Zr2InN(0001)/rhombohedral Ga2O3(0001) interface
functional: r²SCAN+rVV10 with HSE06 band edges
remark: this method failed a lab check: a barrier's change between two metals on one substrate
n-SBH: 0.553 eV
p-SBH: 4.08 eV